First-principles data

At the r2SCAN level, Va(Ge)-P(Si) in zinc-blende Si₀.₅Ge₀.₅ (an ordered alloy, net spin 0 μB at charge -1 and 1 μB at charge -2) (remark: the same atoms are lower as another defect; one charge would lose its carrier to a band; such values missed their lab check) shows an emission width at 0 K (hole capture at charge -2) of 0.10 eV.

According to r2SCAN, C(Si)-C(Si) in c-elemental silicon (net spin 1 μB at charge -1 and 0 μB at charge -2) (remark: the pair isn't bound at some charges; such values missed their lab check) has an emission width at 0 K (hole capture at charge -2) of 0.12 eV.

According to DD-r2SCAN, a vanadium substitutional on La in hexagonal lanthanum sesquioxide [P3̄m1] (net spin 0 μB at charge +2 and 1 μB at charge +1) (remark: the host also self-traps holes; such values missed their lab check) has an emission width at 0 K (hole capture at charge +1) of 0.54 eV.

According to r2SCAN, Va(C)-P(Si) in 4H-carborundum (on the quasi-cubic site of C and the quasi-cubic site of Si, net spin 1 μB at charge +2 and 0 μB at charge +1, in a metastable form at charge +1) (remark: such values missed their lab check) has an emission width at 0 K (electron capture at charge +2) of 0.37 eV.

According to DD-r2SCAN, Va(In)-Mg(Zn) in indium gallium zinc oxide (InGaZnO₄) [P2/m] (with its cations ordered, on the In site with 6 O neighbours at a mean 2.19 Å, net spin 2 μB at charge -1 and 1 μB at charge -2) (remark: the same atoms are lower as another defect; such values missed their lab check) has an emission width at 0 K (electron capture at charge -1) of 0.52 eV and an emission width at 0 K (hole capture at charge -2) of 0.48 eV.

According to HSE06, B on Al's site next to a vacancy of N in wurtzite AlN [P63mc] (net spin 1 μB at charge -2 and 0 μB at charge -3, in a metastable form at charge -2) (remark: it has rearranged away from the named sites; one charge is never the lowest (negative U); the same atoms are lower as another defect; such values missed their lab check) has an emission width at 0 K (hole capture at charge -3) of 0.51 eV.

At the DD-r2SCAN level, Va(O)-Mg(Hf) in ordered Hf₀.₅Zr₀.₅O₂ [Pc] (on the O site with 2 Hf + 1 Zr neighbours at a mean 2.11 Å, net spin 0 μB at charge 0 and 1 μB at charge -1) (remark: the host also self-traps holes; such values missed their lab check) shows an emission width at 0 K (hole capture at charge -1) of 0.53 eV.

According to r2SCAN, C on O's site next to a vacancy of O in beta-Ga2O3 [C2/m] (on the O site with 3 Ga neighbours at a mean 1.91 Å and the O site with 4 Ga neighbours at a mean 2.01 Å, net spin 0 μB at charge +2 and 1 μB at charge +1, in a metastable form at charge +2) (remark: one charge is never the lowest (negative U); such values missed their lab check) has an emission width at 0 K (electron capture at charge +2) of 0.51 eV.

According to HISS, the point defect Bi(In) in zinc-blende indium monophosphide [F4̄3m] (net spin 0 μB at charge +2 and 1 μB at charge +1) (remark: such values missed their lab check) has an emission width at 0 K (electron capture at charge +2) of 0.20 eV and an emission width at 0 K (hole capture at charge +1) of 0.18 eV.

At the HSE06 level, Be on C's site next to O on C's site in C [Fd-3m] (net spin 1 μB at charge -1 and 0 μB at charge -2) (remark: such values missed their lab check) shows an emission width at 0 K (electron capture at charge -1) of 0.27 eV and an emission width at 0 K (hole capture at charge -2) of 0.33 eV.

According to DD-r2SCAN, the point defect Va(O) in α-quartz germanium(IV) oxide [P3₁21] (net spin 1 μB at charge +1 and 0 μB at charge 0, in a metastable form at charge +1) (remark: one charge is never the lowest (negative U); such values missed their lab check) has an emission width at 0 K (electron capture at charge +1) of 0.62 eV and an emission width at 0 K (hole capture at charge 0) of 0.49 eV.

According to HISS, Sc on Y's site in cubic Y2O3 [Ia-3] (on the Y site with 6 O neighbours at a mean 2.28 Å, net spin 0 μB at charge 0 and 1 μB at charge -1) (remark: the host also self-traps holes; such values missed their lab check) has an emission width at 0 K (hole capture at charge -1) of 0.58 eV.

According to r2SCAN, the point defect Nb(Ga) in cubic gallium monoarsenide (net spin 1 μB at charge +1 and 2 μB at charge 0) (remark: such values missed their lab check) has an emission width at 0 K (electron capture at charge +1) of 0.11 eV.

According to DD-r2SCAN, Fe on Ti's site in anatase TiO2 [I41/amd] (net spin 4 μB at charge 0 and 5 μB at charge -1) (remark: such values missed their lab check) has an emission width at 0 K (electron capture at charge 0) of 0.62 eV.

At the HISS level, Zn(Ga)-Fe(Ga) in wurtzite gallium mononitride (net spin 4 μB at charge 0 and 5 μB at charge -1, in a metastable form at charge 0) (remark: such values missed their lab check) shows an emission width at 0 K (electron capture at charge 0) of 0.43 eV.

At the DD-r2SCAN level, Cr on Zn's site in zinc-blende ZnS [F-43m] (net spin 3 μB at charge +1 and 4 μB at charge 0) (remark: such values missed their lab check) shows an emission width at 0 K (electron capture at charge +1) of 0.26 eV and an emission width at 0 K (hole capture at charge 0) of 0.26 eV.

At the DD-r2SCAN level, the point defect Co(Zn) in zinc telluride (ZnTe) [F4̄3m] (net spin 3 μB at charge 0 and 2 μB at charge -1) (remark: such values missed their lab check) shows an emission width at 0 K (electron capture at charge 0) of 0.11 eV and an emission width at 0 K (hole capture at charge -1) of 0.12 eV.

According to HISS, the point defect Tc(Zr) in monoclinic zirconium(IV) oxide (net spin 1 μB at charge -2 and 2 μB at charge -3) (remark: the spin is unsure; a lower electronic state was found; one charge is never the lowest (negative U); one vibration describes it poorly; the host also self-traps holes; such values missed their lab check) has an emission width at 0 K (hole capture at charge -3) of 0.42 eV.